We ran PET-OMAD-S+D3(BJ) (machine-learned potential) on monoclinic MgGa2S2Te2 (space group #5) and found that its V/N is 25.1 Å³ per atom.
We ran DFT-PBEsol on tetragonal LaAu4ZnIn (space group #119) (at the lattice parameters of SrAu4ZnIn) and found that its D(E) averaged from about 0.2 eV below to about 0.2 eV above E_F is 0.373 states/eV per atom.
We ran DFT (LDA) on Ag2B2Te3Se (space group C2) and found that its hole effective mass (harmonic mean over directions) is 0.201 m₀ and its highest Gamma-point phonon wavenumber of the calculated cell is 562.8 cm^-1.
When orthorhombic Ca2MgPAs (space group #36) is calculated with PET-OMAD-S (machine-learned potential), the Voigt–Reuss–Hill shear modulus is 30.86 GPa, the E_Hill is 76.08 GPa, the isotropic Poisson ratio (VRH) is 0.233, the longitudinal sound speed in the polycrystalline material is 5.506 km/s, the transverse sound velocity v_t of the polycrystalline aggregate is 3.250 km/s and the Θ_D (elastic) is 372.1 K.
We ran DFT-PBEsol on orthorhombic TiAgZnIn (space group #35) and found that its V/N is 16.9 Å³ per atom.
When tetragonal Zr5Ru3 (space group #123) (uniaxial strain ε = -0.75% along [110]) is calculated with CHGNet 0.3.0 (machine-learned potential), the lowest optical-branch frequency at the BZ center (negative for an imaginary mode) is 27.56 cm^-1.
When orthorhombic WReTeSe3 (space group #31) is calculated with rev-vdW-DF2, the V/N is 22.3 Å³ per atom.
When Mg2ZnCdSe4 (space group Cm) (+1% biaxial strain in the (010) plane) is calculated with DFT (LDA), the V/N is 25.5 Å³ per atom.
When MgBeSe2 (space group Cm) is calculated with DFT-r2SCAN, the calculated band gap is 3.33 eV.
When cubic BeGaB (space group #216) is calculated with vdW-DF2, the formation enthalpy is 0.35 eV atom⁻¹.
When Pb2Zn2SSe3 (space group R3m) (on the lattice of Hg2Zn2SSe3) is calculated with DFT-r2SCAN, the ⟨d_NN⟩ is 2.524 angstrom and the average Pb-site bond length (4 nearest neighbors) is 2.770 angstrom.
We ran PBEsol+DMFT on cubic PdSi (space group #221) and found that its largest long-lived d-shell local moment in the paramagnetic state is 0.025 μB, its largest unscreened (instantaneous) d-shell local moment is 0.748 μB and its m*/m_band is 1.010.
We ran AK13 on orthorhombic Al2HfO5 (space group #63) and found that its average high-frequency dielectric constant is 3.175 and its orientationally averaged refractive index in the long-wavelength limit is 1.782.
We ran DFT-PBEsol on TlCu2InCl6 (space group R-3) (at 2 GPa) and found that its lowest optical-branch frequency at the BZ center (negative for an imaginary mode) is 26.93 cm^-1.
When Mg4Au3Ga (space group P4/mmm) is calculated with DFT-r2SCAN, the formation enthalpy is -0.49 eV atom⁻¹.
When hexagonal ZrV2B6 (space group #191) is calculated with DFT-PBEsol (remark: without LO-TO splitting), the top zone-centre optical mode is 992 cm^-1.
When monoclinic ordered K3AuI0.5Br1.5 (space group #5) is calculated with DFT-PBEsol, the V/N is 36.9 Å³ per atom.
We ran DFT-r2SCAN on orthorhombic Sc3Hf2AlRh6 (space group #71) (-3.6% (010) biaxial strain, out-of-plane dimension fixed) and found that its ⟨d_NN⟩ is 2.659 angstrom, its shortest Al–X distance (X in the first shell) is 2.667 angstrom and its longest Al bond length in the first coordination shell is 2.694 angstrom.
We ran DFT-HSE06 on Be2SnPbPAs3 (space group P1) and found that its calculated band gap is 0.58 eV.
When rhombohedral Ca2LaTaSe6 (space group #148) is calculated with DFT-HSE06, the calculated band gap is 1.38 eV.
We ran DFT-PBEsol on trigonal Sc2O2Te (space group #164) (remark: without LO-TO splitting) and found that its top zone-centre optical mode is 467 cm^-1.
When rhombohedral Nb3VC2N2 (space group #166) is calculated with DFT-r2SCAN, the D_calc is 7.556 g/cm³, the ⟨d_NN⟩ is 2.168 angstrom, the lattice parameter a is 3.104 angstrom, the c is 30.17 angstrom and the average Nb-site bond length (6 nearest neighbors) is 2.215 angstrom.
We ran DFT-r2SCAN on rhombohedral Mo2CrMn3 (space group #166) (biaxial ε_∥ = +0.5%, (0001) plane) and found that its V/N is 12.4 Å³ per atom.
When CdZn3SeTe3 (space group R3m) is calculated with DFT-PBEsol, the lowest optical-branch frequency at the BZ center (negative for an imaginary mode) is 29.88 cm^-1.
We ran DD-r2SCANH on trigonal YAlO3 (space group #156) (-3% (0001) biaxial strain, out-of-plane dimension fixed) and found that its calculated band gap is 6.18 eV.
We ran HSE06+D3(BJ) on triclinic AgAuBr2Cl2 (space group #2) and found that its calculated direct gap E_g,dir is 1.445 eV.
When triclinic ordered AlTe0.25Se0.75At (space group #1) is calculated with TASK, the calculated band gap is 2.50 eV.
We ran EV93 on tetragonal MgAl2Se4 (space group #111) (remark: doubtful) and found that its hole effective mass (harmonic mean over directions) is 0.958 m₀.
When orthorhombic B2S3 (space group #36) (uniaxial strain ε = +0.5% along [100]) is calculated with DFT-r2SCAN, the E(ε) − E(0) is 0.192 meV per atom and the axial stress under uniaxial loading (tensile positive) is 0.845 GPa.
We ran DFT-PBEsol on orthorhombic W2TiCr3 (space group #38) and found that its lowest optical-branch frequency at the BZ center (negative for an imaginary mode) is 152.1 cm^-1.
We ran MACE-MPA-0 (machine-learned potential) on monoclinic Sr2Bi2O2S3 (space group #12) and found that its lowest optical-branch frequency at the BZ center (negative for an imaginary mode) is 48.33 cm^-1.
We ran DFT-HSE06 on monoclinic BaPtSb2 (space group #10) and found that its bulk elastic modulus is 48 GPa.